Computed values

crystal; case; method; remark; formation energy (against CH4(g) and H2(g)) [eV]; change in adsorption energy from the clean surface (positive if weaker) [eV]
CH2C(C)C(C)CH2 adsorbed on Ru(0001) precovered with 11.8 O per nm²; 1.02 nm² cell; rev-vdW-DF2; this method missed its lab check on clean surfaces; 7.74; 2.45